Simulation summary

Crystal, Symmetry, Case, Theory, Remark, Result, experiment
hexagonal MnSe, #194, +1% uniaxial strain along [0001], LDA, -, theoretical electronic band gap 0.0 eV, "unstrained MnSe (NaCl type, Fm-3m): band gap 2.5 eV"
orthorhombic Fe₄SnGe₇, #38, -1% biaxial strain in the (100) plane, PBEsol, -, volume per atom 14 Å³ per atom, -
rhombohedral In₄GaAsSb₄, #166, -, PBEsol, -, DOS near E_F (about ±0.2 eV) 0.583 states/eV per atom, -
tetragonal GeO₂, -, -, PBEsol, without LO-TO splitting, maximum zone-center phonon frequency (no LO-TO splitting) 817 cm^-1, "highest zone-centre phonon 870 cm⁻¹ (rutile, B2g Raman)"